Computed values

| Compound | Space group | Theory | Remark | Result |
|---|---|---|---|---|
| NbSeTi | #129 | r2SCAN+rVV10 | - | elastic constant (C11) 222 GPa; elastic constant (C12) 75.8 GPa; elastic constant (C13) 29.6 GPa; elastic constant (C33) 62.3 GPa; elastic constant (C44) 27.0 GPa; elastic constant (C66) 87.7 GPa |
| Cu₄NiYb | #216 | DFT-r2SCAN | - | states at the Fermi level per eV per atom of its element (Yb 5d) 0.48; states at the Fermi level per eV per atom of its element (Yb 4f) 1.18; states at the Fermi level per eV per atom of its element (Ni 3d) 0.76; states at the Fermi level per eV per atom of its element (Cu 3d) 0.078 |
| CuGa₂Y | #166 | DFT-r2SCAN | - | plasma frequency 5.36 eV; rms Fermi velocity 7.76 ×10⁵ m/s; resistivity times mean free path 13.6 ×10⁻¹⁶ Ω m²; lowest plasma frequency 4.75 eV; highest plasma frequency 5.64 eV; resistivity times mean free path along best axis 12.3 ×10⁻¹⁶ Ω m² |
| La₂MgSr | #71 | DFT-r2SCAN | - | reflectance (450 nm) 56 %; reflectance (550 nm) 64 %; reflectance (633 nm) 66 %; reflectance (650 nm) 66 % |
| Cu₂GaPtSc₄ | #166 | DFT-r2SCAN | - | elastic constant (C11) 174 GPa; elastic constant (C12) 78.5 GPa; elastic constant (C13) 62.8 GPa; elastic constant (C33) 193 GPa; elastic constant (C44) 44.9 GPa; elastic constant (C14) -16.3 GPa |
| C₅H₉CuNO₅ | #2 | r2SCAN+rVV10 | - | nearest neighbours (H–C) 1.09 Å; nearest neighbours (C–O) 1.25 Å; nearest neighbours (N–C) 1.33 Å; nearest neighbours (Cu–O) 1.97 Å |
| Ir₇Sn₆Y₄ | #229 | DFT-r2SCAN | - | unscreened plasma energy of free electrons 2.47 eV; lowest plasmon 15.83 eV; sunlight absorbed by an opaque piece 52 %; daylight through a 10 nm film 17 %; mean interband ε2 from 800 to 2500 nm 13 |
| Sr2Zn5Ga | Cmcm | DFT-r2SCAN | - | elastic constant (C11) 83.3 GPa; elastic constant (C12) 28.8 GPa; elastic constant (C13) 38.7 GPa; elastic constant (C22) 78.5 GPa; elastic constant (C23) 28.5 GPa; elastic constant (C33) 96.3 GPa |
| La₉ScY₂ | #123 | DFT-r2SCAN | metallic, and in good metals electrons carry most of the heat | bulk over shear modulus 1.28; longitudinal sound speed 3.07 km/s; transverse sound speed 1.90 km/s; mean sound speed 2.09 km/s; Debye temperature 187 K; minimum lattice thermal conductivity 0.35 W/(m K) |
| Al₈Pd₃Sr₃ | #71 | DFT-r2SCAN | - | mean Bader charge (Sr) 1.34 e; mean Bader charge (Pd) -2.41 e; mean Bader charge (Al) 0.40 e |
| C₁₈H₂₀N₂Se₂ | #2 | r2SCAN+rVV10 | - | electron effective mass 2.70 m_e |
| AlMgPd₂ | #123 | DFT-r2SCAN | - | resistivity times mean free path along worst axis 9.27 ×10⁻¹⁶ Ω m² |
| Ca5Pd2Au2 | Cmce | DFT-r2SCAN | - | plasma frequency 2.96 eV; rms Fermi velocity 3.85 ×10⁵ m/s; resistivity times mean free path 23.7 ×10⁻¹⁶ Ω m²; lowest plasma frequency 2.77 eV; highest plasma frequency 3.07 eV; resistivity times mean free path along best axis 21.4 ×10⁻¹⁶ Ω m² |
| C₂GaMn₃ | #194 | DFT-r2SCAN | - | unscreened plasma energy of free electrons 3.03 eV; least unscreened plasma energy over polarisations 0.98 eV; lowest plasmon 12.91 eV; sunlight absorbed by an opaque piece 46 %; daylight through a 10 nm film 19 %; width of hyperbolic range 0.00 eV |
| Ga₄La₂Pt₃Zn | #115 | DFT-r2SCAN | - | unscreened plasma energy of free electrons 4.40 eV; least unscreened plasma energy over polarisations 2.75 eV; lowest plasmon 13.59 eV; plasmonic quality −ε1/ε2 at 633 nm 0.33; sunlight absorbed by an opaque piece 38 %; daylight through a 10 nm film 30 % |
| ordered ScIn₀.₅Al₀.₅ | #139 | DFT-r2SCAN | - | field gradient Vzz (Sc) 0.76 ×10²¹ V/m²; field gradient's asymmetry (Sc) 0.00; quadrupole coupling size (Sc) 4.02 MHz; highest NQR line (Sc) 0.861 MHz; field gradient Vzz (In) -11.3 ×10²¹ V/m²; field gradient's asymmetry (In) 0.00 |